Computed values

At the a tunnelling model on r²SCAN (VASP, unrelaxed) level, the boron impurity occupying silicon site 1 in plane 3, surrounded by 4 Si, at an amorphous Ti0.50Si0.50 contact on silicon (wide sample 1) shows a log10 of the contact resistivity in Ω cm² of -8.81.